Simulation summary

With r2SCAN+rVV10//rev-vdW-DF2, we obtain for the reaction Al(CH3)3* → Al(CH3)2* + CH3* on Rh(111) precovered with 1.3 hfac per nm² (1.57 nm² cell, hfac: hexafluoroacetylacetonate) (remark: the same calculation in rev-vdW-DF2 missed its lab check on clean surfaces' barriers; an adsorbed state may be short-lived; the slab's lower magnetic state isn't used) an activation energy from the adsorbed reactant of 0.20 eV. With LAK on r2SCAN geometries, we obtain for a Ga atom (bonded to 4 O; 3.84 Å from the defect) at interstitial H (charge -1; as H on metal; nearest metals Zn at 1.7 Å, Zn at 2.0 Å, Zn at 2.4 Å, Zn at 2.5 Å and Zn at 2.9 Å) in amorphous oxide of Ga and Zn in the atomic ratio 1:5 (remark: such values missed their lab check; a learned potential made the glass; usually not the lowest form at this charge) a ⁷¹Ga quadrupole coupling C_Q (eQV_zz/h) of -12.2 MHz. Calculations on the reaction Al(acac)(CH3)2* → Al(acac)(CH3)* + CH3* on Mo(111) (acac: acetylacetonate) with optB88-vdW//rev-vdW-DF2 (remark: the same calculation in rev-vdW-DF2 missed its lab check) yield an activation energy from the adsorbed reactant of 0.63 eV. With r2SCAN+rVV10, we obtain for the reaction O(g) → O(surface) on rearranged form of bare C54-TiSi2(001), after adsorbing 0.6 O per nm² (1.57 nm² cell) (remark: not checked against measurements; a rebuilt layer, which a real surface needn't reach) an integral reaction energy at this coverage, averaged from zero coverage of -7.42 eV. Calculations on the S_O defect near the amorphous HfO₂/1L MoS₂ interface (6.0 Å from interface 1 in a-HfO₂, coordinated by 3 Hf) with HSE06+D3(BJ) (remark: one site in one model; a metastable level; this method missed its lab check; includes rebonding) yield a configuration coordinate displacement ΔQ for the +2/+1 transition of 16.3 amu^½ Å. Calculations on a freestanding HfO₂ membrane with (101) faces and 8 cation layers, derived from the polar oIII polymorph (Pca2_1) (bulk P ∥ c, 1×2 cell, 3 × [F⁻(ads) on the +P face, substitutional F_O on the −P face] per 73 Å² cell) with r2SCAN+rVV10 (remark: not checked against measurements; includes the effect of the field from its faces' net charge; the bare film is only metastable) yield a reaction energy per pair of surface charges added to the bare film, consuming HF and releasing H₂O (negative = favorable) of -3.718 eV. With HSE06-D3(BJ)//r2SCAN+rVV10 with a ωB97M-V cluster correction, we obtain for the reaction N-Si(SiCl3)Cl2* + NH2 → N-Si(SiCl3)Cl(NH2)* + Cl (ligand's substitution by a radical; following N-H* + Si2Cl6 → N-Si(SiCl3)Cl2* + HCl; the grafted Si is bonded to one NH of the surface; SiCl3 = trichlorosilyl) on β-phase Si₃N₄(0001) at coverages of 6.0 NH₂ nm⁻² and 6.0 NH nm⁻² (cell area 1.50 nm²) (remark: not checked against measurements; a barrierless path may exist) a forward barrier relative to the initial state of the path of 0.47 eV and an E(TS) − E(separated reactants) of 0.25 eV. With HSE06 on r2SCAN geometries, we obtain for an O atom (bonded to 1 In, 1 Ga and 2 Zn; to 1 Ga and 2 Zn without the defect; 3.26 Å from the defect) at interstitial H (charge +1; as a hydroxyl; nearest metals Zn at 2.4 Å, Zn at 2.4 Å, Zn at 2.7 Å, In at 2.8 Å and Ga at 2.9 Å) in amorphous InGaZnO4 of low density (5.24 g/cm³) (remark: such values missed their lab check; a learned potential made the glass; includes a lasting rearrangement of the glass) a ¹⁷O quadrupole coupling constant (C_Q) of 1.63 MHz. Calculations on Tc(Ti) in tetragonal TiSrO₃ (net magnetization 0 μB (q = +3), 1 μB (q = +2)) with r²SCAN (remark: depends on the cell's size; may include a distortion of the host itself; from an extrapolated curve; such barriers missed their lab check, and real ones can be far lower) yield an electron capture barrier E_b (classical, CCD, initial charge state q = +3) of 0.19 eV. With rev-vdW-DF2, we obtain for the band of the Hf-O stretch of O bonded to Hf and three Zr (mixed with the Zr-O stretch of O bonded to Hf and three Zr; Hf-O stretch of OH bonded to Hf and two Zr; one mode per cell) at the reacting site after the step O-HfCl3* + H2O → O-HfCl2(OH)* + HCl (earlier: HfCl4 binds at O-H and loses Cl as HCl) on (-111) facet of monoclinic ZrO₂ hydroxylated to 4.5 bridging OH sites per nm² (1.3 nm² surface cell) (remark: such values missed their lab check in r2SCAN+rVV10; the product may have lower forms; less sure, as it couples to atoms that were held) a harmonic vibrational wavenumber ν̃ of 484 cm-1. Calculations on Mo₃Si (Pm-3n) (Cr₃Si-type crystal, [010] shear loading on (001), cell otherwise free to relax) with RPBE yield a Cauchy shear stress τ under 21% shear deformation of 18.3 GPa, a Cauchy shear stress τ under 24.5% shear deformation of 19.6 GPa and a Cauchy shear stress τ under 28% shear deformation of 20.6 GPa. Calculations on the GeH(SiH₃)₂-SiH₃ + HF₂⁻ + NH₄⁺ reaction (aqueous, Ge-Si cleavage, SiGe cluster model) (adduct-free direct pathway, 1 M etchant as a preformed complex, 3 added explicit waters) with r2SCAN-D4/SMD//B3LYP-D4 (remark: this method missed its lab check) yield a ΔG of the reactant complex vs. separated reactants (25 °C) of 26.4 kJ mol⁻¹, a Gibbs energy at 25 °C of the activated complex (forming Ge···F, breaking Ge···Si, transfer of H) minus that of the isolated reactants of 173.2 kJ mol⁻¹ and a G_rel of the product complex (25 °C, reference: infinitely separated reactants) of 35.6 kJ mol⁻¹. Calculations on an O atom (neighbours In at 1.99 Å (which has 4 O), In at 2.02 Å (5 O), Ga at 2.05 Å (5 O); 2.85 Å from the defect) at an O vacancy (charge +2; the missing O was bonded to 1 In and 2 Ga; nearest metals Ga at 2.4 Å, In at 2.5 Å, Ga at 2.5 Å, In at 3.1 Å and Ga at 3.6 Å) in amorphous oxide of In and Ga in the atomic ratio 1:2 (spectral broadening 1 eV, measured ZnO peak used as the energy calibration standard) with r2SCAN with a full core hole (remark: not checked against measurements; a learned potential made the glass; includes a lasting rearrangement of the glass) yield an O K-edge XANES peak height (absolute cross section, peak 1 of 5) of 0.69 Mb, an O K-edge XANES peak height (absolute cross section, 2nd of 5 peaks) of 0.59 Mb, an O K-edge XANES intensity at the top of peak 3 of 5 (as a cross section) of 0.59 Mb, an absolute height of the 4th of 5 oxygen K-edge XAS peaks of 0.63 Mb and an absolute height of the 5th of 5 oxygen K-edge XAS peaks of 0.64 Mb. Calculations on an intermediate of the gas-phase ligand exchange Rh(EtCp)(cod) + AlCl3 → Rh(cod)Cl + Al(EtCp)Cl2 (singlet, with both the old and the new bonds; cod: 1,5-cyclooctadiene) with PBE0-D3(BJ)//ωB97X-D3(BJ) (remark: not checked against measurements) yield a H(298 K) − ΣH(free reactants, 298 K) of -52.4 kJ mol⁻¹. With HISS, we obtain for Pt(Ga) in GaP (net magnetization 2 μB (q = +1), 3 μB (q = 0)) (remark: the spin is unsure; such values missed their lab check) a FWHM at 0 K of the luminescence from electron capture by a centre of charge +1 of 0.15 eV. Calculations on Sn(Mg) in MgO (net magnetization 0 μB (q = +2), 1 μB (q = +1)) with DD-r2SCAN (remark: one charge is never the lowest (negative U); such values missed their lab check) yield a FWHM at 0 K of the luminescence from electron capture by a centre of charge +2 of 0.73 eV and a FWHM at 0 K of the luminescence from hole capture by a centre of charge +1 of 0.88 eV. Calculations on Sc on Ga's site next to a vacancy of Ga in wurtzite GaN (P63mc) (charge -1, spin 1, about Cs symmetry, nucleus: Ga with 4 N at 1.92 to 1.95 Å, 1.92 Å from the atom with the most spin, mean of 2 alike) with r2SCAN on HSE06 geometries yield a ⁶⁹Ga nuclear quadrupole coupling eQV_zz/h of 11.5 MHz and an atomic spin population (Voronoi partitioning) of -0.007 electrons. Calculations on Re(Al) in AlN (spin magnetic moments of 4 and 5 μB in charge states 0 and -1, respectively, metastable in charge state 0) with DD-r2SCAN (remark: such values missed their lab check) yield a vertical emission energy for radiative capture of an electron by the defect in charge state 0 of 1.25 eV, a vertical electron photoionization energy of the defect in charge state -1 of 3.17 eV, an E_em^vert (h⁺ capture, initial q = -1) of 3.48 eV and a vertical optical ionization energy, hole to the valence band, initial charge state 0 of 5.40 eV. Calculations on HF-induced Si-Br cleavage in Si(SiH₃)₃-Br (halogen-etched Si cluster model, aqueous) (explicit solvation by 6 further H2O, 1 mol dm⁻³ etchant, by an associative mechanism) with ωB97M-V/SMD//B3LYP-D4 (remark: this method missed its lab check; rough, as its top isn't a saddle) yield a ΔG‡ at 25 °C (maximum rise in G from the reactants or any prior minimum) of 33.8 kJ mol⁻¹, a base-10 logarithm of the per-bond Eyring rate in s⁻¹ at 25 °C and an etchant concentration of 1 mol L⁻¹ of 6.9 and an Eyring log(k_2/M⁻¹ s⁻¹) per bond at 25 °C and infinite dilution of 6.9. With rev-vdW-DF2, we obtain for the band of the wag of BH2 bonded to two Si (one mode per cell) at the reacting site after the step BH3(g) → BH2* + H* (at neighbouring atoms of two dimers in one row (bare Si and bare Si)) on otherwise H-covered Si(001)-2×1 (2.4 nm² cell) (remark: the product may have lower forms) a harmonic vibrational wavenumber ν̃ of 796 cm-1. With LAK on r2SCAN geometries, we obtain for an O atom (bonded to 4 In; 3.60 Å from the defect) at an O vacancy holding one H (charge -1; as H on metal; the missing O was bonded to 3 In and 1 Ga; nearest metals Ga at 1.7 Å, In at 1.9 Å, In at 2.4 Å, In at 2.5 Å and In at 3.6 Å) in amorphous oxide of In and Ga in the atomic ratio 3:1 (remark: such values missed their lab check; a learned potential made the glass; it may ionize in a larger cell; metals trap two of the electrons, and in HSE06 such forms are almost never as stable as charge +1) a ¹⁷O quadrupole coupling constant (C_Q) of 1.48 MHz. With r2SCAN+rVV10 with HSE06 band edges, we obtain for Mgᵢ in Ge₄Se₃S (P-1) (ordered alloy, at the chemical-potential limit that minimizes the defect formation energy, μ_Mg = -2.93 eV referenced to the element) (remark: a lower state may be missing; the guest may have taken a host atom's site; not checked against measurements) an E_f(q = 0, E_F = E_VBM) of 3.04 eV. With rev-vdW-DF2, we obtain for the band of the Hf-O stretch of O bonded to C and Hf (mixed with the skeletal bend at O bonded to C and Hf; rock of CH3 bonded to C; the higher in wavenumber of 2 such; one mode per cell) at the reacting site after the step O-H* + Hf(OEt)4 → O-Hf(OEt)3* + EtOH on α-cristobalite SiO₂(101) surface with 4.9 single silanol groups per nm² (1.6 nm² surface cell) (remark: such values missed their lab check in r2SCAN+rVV10; the product may have lower forms) a harmonic vibrational wavenumber ν̃ of 536 cm-1. With GGA-PBEsol, we obtain for polar Pca2₁ HfO₂ containing Sc on 6.25% of cation sites together with compensating O-site vacancies on 1.56% of O sites (film orientation (111), biaxial strain +1%, one Hf₃₀Sc₂O₆₃ SQS, switching path: uniform, via Pbcm, oxygen through the cation planes) (remark: the same calculation in r2SCAN+rVV10 missed its lab check; real films switch at far lower fields) an intrinsic coercive field from the maximum slope of the switching path, forward of 19.2 MV/cm and an E_c,int from the path's maximum slope, backward direction of 18.9 MV/cm. With G0W0@r2SCAN + r2SCAN relaxation energies, we obtain for C(Al) in Al₃InP₄ (P-43m) (ordered alloy) (remark: the host's gap may be too narrow; not converged with the cell's size; not checked against measurements) a trap level E_t − E_v (0/+) of 1.70 eV and a trap level E_t − E_v (-/0) of 1.93 eV. Calculations on an Pd atom dissolved interstitially in amorphous W₄N (optimized from starting points in the largest free-volume pockets, avg. over sites) with r²SCAN (remark: this method missed its lab check; a learned potential made the glass; some hops end in hardly any well; an estimate, as the glass settled further at some sites; single hops understate the barrier to diffusion) yield an E_sol at the TS of the minimum-barrier hop (vs. bulk Pd) of 2.87 eV. With r2SCAN on r2SCAN+rVV10 geometries, we obtain for a free-standing (110) film of 6 cation layers cut from rutile (P42/mnm) TiO2 (2×1 cell, bare, doped with 1 Ce for Ti per 38 Å² cell, dopants in the second cation layer) (remark: the same calculation in r2SCAN+rVV10 missed its lab check) a segregation energy of Ce from the film's middle, negative if favorable of -0.085 eV per Ce. With r2SCAN+rVV10, we obtain for w-ZnO with 12.5% Y and 6.25% compensating vacancies on the cation sublattice (0 GPa, Zn₃₉Y₆O₄₈ quasirandom supercell, single configuration) (remark: not checked against measurements) a thickness-mode electromechanical coupling coefficient kt² of 11.8 %. Calculations on the reaction O-H* + Ti(OiPr)4 → O-Ti(OiPr)3* + iPrOH (first ligand exchange) on hydroxylated wz-ZnO(10-10) surface bearing 3.0 terminal and 3.0 bridging OH plus 3.0 H₂O per nm² (1.34 nm² supercell) with r2SCAN+rVV10 (remark: crowded by its periodic images) yield a change in activation energy on including ZPE, with the adsorbed state as the initial state of -0.08 eV and a ZPE correction to the apparent activation barrier, measured from the separated reactants of -0.06 eV. With r²SCAN, we obtain for a V_O in a stack of (001) m-HfO₂ between (001) Ti₃AlC electrodes (distance to the outermost electrode plane 4.3 Å, interface 2, in HfO₂ (monoclinic), coordination 4 Hf, sheet density 7.5×10¹³ cm⁻²) (remark: one site in one model) a closest Hf-Hf approach across the vacancy of 3.36 angstrom. With GGA-PBEsol, we obtain for tetragonal (P42/nmc) HfO₂ co-doped with 3.12 at.% Mg and 6.25 at.% Ta (cation basis) (0 GPa, Hf₂₉Ta₂MgO₆₄ quasirandom supercell, single configuration) (remark: not checked against measurements; the tetragonal cell is distorted, and is tetragonal only on average) a calculated bandgap (counting any defect levels) of 3.9 eV. With r²SCAN, we obtain for α-Ga2O3 (R-3c) with Cl on 1.04% of the O sites (6.5×10²⁰ cm⁻³) (periodic array of neutral dopants, at the undoped r2SCAN lattice) (remark: not checked against measurements) a Δ_SOC(E_F − E_C) for the undoped host with rigid bands at the same electron concentration n of 0.000 eV.